Calculated properties

Crystal, Symmetry, Case, Method, Remark, Result
CaZnIn4, "Cmcm, No. 63", "(110)-oriented surface, 8.6 Å thin film", LDA, doubtful: it includes the strain energy of another functional's geometry, γ_surf 0.84 J m⁻²
GaAl4PAs4, Cm, "(010) surface, 8.0 Å film", PBEsol, -, ionization potential (IP) 5.39 eV
Zr2ZnAl, "I4/mmm, No. 139", -, PET-OMat-S (machine-learned potential), without LO-TO splitting, maximum zone-center phonon frequency (no LO-TO splitting) 297 cm-1
Fe4CoAl, -, "slab cut parallel to the (110) plane, ca. 8 Å thick, outermost aluminum exchanged for indium", AM05, -, WF 4.39 eV
Ti6N2O, "P-31m, No. 162", "point defect Ti_{i}[0], 27-atom host supercell, chemical potentials taken from the elemental phases", HSE06, doubtful: it includes the strain energy of another functional's geometry, formation enthalpy 5.45 eV
CoCu4Al5, "C2/m, No. 12", -, r2SCAN, -, electronic density of states near the Fermi level (within about 0.2 eV) 0.317 states/eV per atom
WIr, -, "slab cut parallel to the (110) plane, around 8 Å thick, {100} surface in the parent cubic setting", r2SCAN, -, WF 4.90 eV
TiW2MoAl12, "Pmm2, No. 25", "point defect Mo_{W}[0] (site 2 of 2), 32-atom supercell", r²SCAN-L, -, electronic density of states near the Fermi level (within about 0.4 eV) 0.387 states/eV per atom
Pt3S2Se2Te2, "C2/m, No. 12", "(001)-oriented surface, 17.4 Å thin film", PBEsol, -, mean nearest-neighbour (NN) spacing 2.460 Å; separation of the film's two opposite outermost atomic planes 14.23 Å; shortest interatomic distance 2.314 Å
In2AsSb, I-42d, "(110) surface, 8.9 Å film", MS-B86bl, -, conduction band minimum below the vacuum level 3.78 eV
V2S, "P4/nmm, No. 129", -, PBEsol+DMFT, -, largest local d moment surviving at long times in the paramagnet 0.209 μB; largest instantaneous d-shell magnetic moment 1.862 μB; quasiparticle mass enhancement 1/Z 1.286
MgPd2Ga, "Fm-3m, No. 225", "(110)-oriented surface, 6.5 Å thin film", PBEsol, -, electronic density of states near the Fermi level (within about 0.2 eV) 0.407 states/eV per atom
Tl2SnTe5, "Fmmm, No. 69", "point defect Sb_{Te} (4-fold site), 1 out of 20", HSE06, "doubtful: the moment doesn't fit the electron count, so bands are partly filled on this k-mesh", calculated energy gap between occupied and unoccupied states 0.000 eV; total magnetization of the cell 0.521 μB; largest local magnetic moment (spin contribution) 0.220 μB
tistarite (titanium(III) oxide), -, "point defect C_{O}, 1 out of 24", GFN1-xTB (tight binding), -, electronic density of states near the Fermi level (within about 0.4 eV) 1.535 states/eV per atom
ZrTiWSi2, Cmmm, -, r2SCAN, -, polycrystalline shear wave velocity 3.853 km/s; Debye temperature derived from elastic moduli 505.6 K
Ga2Al5P4As3, "P1, No. 1", "point defect V_{Al}[0] (site 5 of 5), 28-atom host supercell, chemical potentials taken from the elemental phases", r2SCAN, doubtful, formation enthalpy 5.31 eV
CePd2Al2In6, "C2/m, No. 12", -, PBEsol, -, average distance d_avg from Al to the 7 nearest atoms 2.848 Å; average distance d_avg from In to the 7 nearest atoms 2.933 Å
Rb2SnBrCl5, "I4mm, No. 107", -, HSE06, -, formation enthalpy -1.54 eV per atom
MnPd5As, P4/mmm, "neutral Pd vacancy (11-fold site), 28-atom cell", PBEsol+DMFT, -, largest local d moment surviving at long times in the paramagnet 4.257 μB; largest instantaneous d-shell magnetic moment 4.319 μB
CdHgGeSe4, "I-4, No. 82", "point defect V_{Hg}[0], 35-atom supercell", B3LYP, -, calculated energy gap between occupied and unoccupied states 1.379 eV; total magnetization of the cell 2 μB; largest local magnetic moment (spin contribution) 0.296 μB
La3CrAlS7, P63, "neutral S interstitial, 24-atom cell, from the pure elements", HSE06, doubtful: it includes the strain energy of another functional's geometry, formation enthalpy 1.51 eV
Cd4HgZnTe6, "Cm, No. 8", "point defect Zn_{Te}[0] (site 5 of 6), 36-atom host supercell, chemical potentials taken from the elemental phases", SCAN+rVV10, doubtful: it includes the strain energy of another functional's geometry, formation enthalpy 2.63 eV
Ag3Cu4, "Cm, No. 8", -, PET-OMAD-S (machine-learned potential), -, atomic volume 13.7 Å³ per atom
Sn4CdHgSe2Te4, "C2, No. 5", -, PBEsol, -, electronic density of states near the Fermi level (within about 0.4 eV) 0.343 states/eV per atom; alloy formation enthalpy from the Imm2 parent compounds Sn2HgSeTe2 and Sn2CdSeTe2 2.539 meV atom⁻¹